First-principles data

At the TM level, tetragonal AgAl3(100) surface in P4/nmm, no. 129 (7.2 Å thick film) shows a computed band gap of 0.0 eV. In the lab, Si0.8C0.2 (alloy, amorphous) shows a band gap of 2.0 eV (film, plasma-deposited from SiH4 and C2H4). At the sX-LDA level, orthorhombic CSi4 in Imm2, no. 44 shows a computed band gap of 0.0 eV.